Computed values

We ran r2SCAN+U on ZnNiMnO(PO4)2 [Pnma] and found that its total magnetic moment per atom is 0.07 μB/atom.